DFT results

ZnCdGa2O5 (R3m, No. 160), 1 + 1 superlattice by r²SCAN => hole effective mass (harmonic mean over directions) 1.071 m₀
SrLi2O2 (I41/amd, No. 141) by r²SCAN => hole effective mass (harmonic mean over directions) 1.697 m₀
Cd2ZnHgS4 (Pc, No. 7), 2 + 2 superlattice by GGA-PBEsol => hole effective mass (harmonic mean over directions) 0.218 m₀
yttrium indium oxide (P63/mmc, No. 194) by GGA-PBEsol (remark: doubtful) => hole effective mass (harmonic mean over directions) 1.133 m₀